[r2SCAN+rVV10] amorphous Si3N4, surface groups: 4.3 NH2/nm² + 4.3 NH/nm², reaction N-H* + Hf(NMe2)4 → N-Hf(NMe2)3* + HNMe2 (Hf(NMe2)4 = tetrakis(dimethylamido)hafnium) at a full inhibitor layer of dichlorodimethylsilane (bound by SiMe2Cl2 + H* → SiC2H6Cl* + HCl; 2.6 per nm²), in-plane cell area 1.16 nm² (remark: one patch of a glass that a learned potential made; the slab has a lower form): shorter reacting H-N distance at the transition state = 1.04 Å, reacting H-N distance at the transition state (longer of two) = 2.03 Å, shorter reacting Hf-N distance at the transition state = 2.25 Å, reacting Hf-N distance at the transition state (longer of two) = 3.02 Å